Simulation summary

Sb on N's site in beta-Si3N4 (P63/m) (on the N site with 3 Si neighbours at a mean 1.74 Å, net spin 0 μB at charge +2 and 1 μB at charge +1, in a metastable form at charge +2) was studied in HSE06 (remark: it has rearranged away from the named sites; one charge is never the lowest (negative U); such barriers missed their lab check, and real ones can be far lower), where its E_b (Marcus), electron capture, q = +2 equals 1.34 eV, its classical hole trapping barrier from configuration-coordinate potential energy curves, defect charge +1 before capture equals 0.11 eV and its hole capture barrier from Marcus theory (initial charge state +1) equals 0.11 eV.
monoclinic β-Ga2O3 (C2/m) with 8.33% of the Ga atoms replaced by Ta (3.2×10²¹ cm⁻³) (periodic neutral impurity centers, 6 O in the first coordination shell, pristine r2SCAN lattice vectors, non-SOC calculation) was studied in HSE06 on r²SCAN geometries (remark: this method missed its lab check; dopant states pin the Fermi level, so the carrier count is an estimate), where its Fermi level with the valence band maximum set to zero equals 5.770 eV, its absorption-edge blueshift equals 1.637 eV, its m*_e,opt equals 0.502 m₀ and its unscreened Drude plasma energy equals 2.36 eV.
Within scalar-relativistic LDA, a pair of neutral Li and Cs atoms in vacuum (lowest-energy state found, with respect to the isolated atoms) (remark: not checked against measurements) is found to have an interatomic potential at 0.35 Å of 959.6 eV, an interatomic potential at 0.4 Å of 697.4 eV, an interatomic potential at 0.45 Å of 522.6 eV, an interatomic potential at 0.5 Å of 399.7 eV, an interatomic potential at 0.6 Å of 241.9 eV and an interatomic potential at 0.7 Å of 151.2 eV.
An O atom (neighbours Ga at 1.87 Å (which has 4 O), Ga at 1.87 Å (4 O), In at 2.13 Å (4 O); 2.81 Å from the defect) at an O vacancy holding one H (charge +1; as H on metal; the missing O was bonded to 3 In and 1 Ga; nearest metals In at 2.2 Å, Ga at 2.3 Å, In at 2.3 Å, In at 2.7 Å and Ga at 3.6 Å) in amorphous InGaZnO4 was studied in LAK on r²SCAN geometries (remark: such values missed their lab check; a learned potential made the glass), where its ¹⁷O quadrupolar coupling constant C_Q equals 6.51 MHz and its EFG asymmetry parameter η equals 0.24.
the gas-phase dissociation MoCl5(NHMe)⁺ → MoCl5 + NHMe⁺ (rearranged) was studied in ωB97M-V//ωB97X-D3(BJ) (remark: not checked against measurements; far from the other functionals; the ion is at best metastable), where its 0 K dissociation energy equals -1.82 eV.
the loss of one H atom from adsorbed C2H6 to the Co/Si-terminated CoSi(100) surface, leaving C2H5* and H* was studied in r²SCAN+rVV10//rev-vdW-DF2 (remark: not checked against measurements; the slab's lower magnetic state isn't used), where its reaction energy relative to isolated adsorbed species, without coadsorbate interactions equals 0.12 eV.
Within a collision-limit estimate on r²SCAN-D4//PBE0-D3(BJ), the gas-phase reaction HfCl3(Me-amd) → HfCl3 + Me-amd (Me-amd: N,N'-dimethylacetamidinato) (remark: not checked against measurements) is found to have an upper-limit estimate of log10(k_∞ / s⁻¹) at T = 200 °C of -32.7, an upper-limit estimate of log10(k_∞ / s⁻¹) at T = 300 °C of -23.7 and an upper-limit estimate of log10(k_∞ / s⁻¹) at T = 400 °C of -17.4.
An O atom (bonded to 3 Ga; 3.79 Å from the defect) at an O vacancy (charge +2; the missing O was bonded to 4 Ga; nearest metals Ga at 2.1 Å, Ga at 2.1 Å, Ga at 2.1 Å, Ga at 2.2 Å and Ga at 3.3 Å) in non-crystalline In-Ga oxide of metal composition In:Ga = 1:2 was studied in r²SCAN (remark: such values missed their lab check; a learned potential made the glass), where its ¹⁷O quadrupolar coupling constant C_Q equals 6.00 MHz and its EFG asymmetry parameter η equals 0.24.
Rh on Ti's site in anatase TiO2 (I41/amd) was studied in DD-RSH-CAM, where its nearest-neighbour Rh–O distance, charge state +3 equals 1.89 Å, its Rh displacement from the ideal lattice site, charge state +3 equals 0.03 Å, its nearest-neighbour Rh–O distance, charge state +1 equals 1.86 Å, its Rh displacement from the ideal lattice site, charge state +1 equals 0.06 Å, its nearest-neighbour Rh–O distance, charge state 0 equals 1.86 Å and its Rh displacement from the ideal lattice site, charge state 0 equals 0.06 Å.
Within r²SCAN+rVV10, an N atom (in C2H7N, which has no bond to the surface; bonded to H and 2 C) of reacted Hf(NMe2)4 (split into C6H18HfN3 (on Hf and O) and C2H7N (with H from the slab, with no bond to the surface)) on hydroxylated (-111) face of monoclinic-phase HfO2 bearing 2.3 terminal and 2.3 bridging OH groups per square nanometer (surface coverage 0.76 nm⁻²) (remark: other products may be lower) is found to have a bonded N–H distance of 1.02 Å, a shortest N–C bond of 1.44 Å, a largest bonded N–C distance of 1.45 Å and a height h above the top non-H atom of the adsorbate-free slab of 1.7 Å.
the gas-phase reaction ZnMe(CH2SiMe3) → ZnMe + CH2SiMe3 was studied in PBE0-D3(BJ), where its reactant Zn-C distance to the leaving group equals 1.927 Å, its total Wiberg-Mayer bond order to the leaving ligand equals 0.51, its relaxed stretching force constant of the bond being broken equals 223 N/m, its Q_Bader(L), L = leaving ligand, reactant geometry equals -0.42 e and its electronic dissociation energy to unrelaxed fragments equals 350 kJ mol⁻¹.
Within rev-vdW-DF2, the reaction N2H4* + Br* → NH2NH* + HBr* on N-terminated ε-TaN(10-11) (remark: not checked against measurements) is found to have a reaction energy relative to isolated adsorbed species, without coadsorbate interactions of 1.25 eV.
the aqueous [Ti(C5HF6O2)(OH)3(H2O)] complex (distorted octahedral, singlet, ligand bound by 2 carbonyl O; ligand, in any protonation state: hexafluoroacetylacetonate) was studied in B3LYP-D4/C-PCM with no outer waters, where its max. harmonic vib. freq. equals 3825 cm⁻¹.
Within RPBE on r²SCAN geometries, Mo diffusing by the vacancy mechanism in TiSi2 (Fddd) (Ti sublattice, paired with V_Ti, lattice parameters a < b < c, rich limits at the elemental references or the onset of spontaneous vacancy formation, other compounds not considered) (remark: the same calculation in r2SCAN missed its lab check; diffusion in real samples may be far faster) is found to have a Ti-rich activation energy for diffusion via equilibrium vacancies of 8.55 eV and a Si-rich activation energy for diffusion via equilibrium vacancies of 7.00 eV.
Ag on Si's site in alpha-quartz SiO2 (P3221) (charge 0, spin 1/2, about C2 symmetry, nucleus: O with 1 Si at 1.65 Å and 1 Ag at 2.05 Å, with the most spin, mean of 2 alike) was studied in r²SCAN on HSE06 geometries (remark: HSE06, which gave the structure, may spread the hole too far; in a test radical the isotropic part was over 25% off the all-electron value), where its ¹⁷O Fermi contact term equals -41.5 MHz and its ¹⁷O anisotropic hfi parameter (A∥ − a)/2 equals -64.9 MHz.
N at an interstitial site (N_i) in HfZrO4 (Pc) (ordered alloy, lowest-energy configuration for each charge state) was studied in DD-r²SCAN (remark: not checked against measurements), where its acceptor ionization energy (0/1-) equals 3.03 eV, its rate of change with pressure of E_T − E_V for the (0/-1) level equals -13 meV/GPa and its pressure coefficient of E_C − ε(0/-1) equals 26 meV/GPa.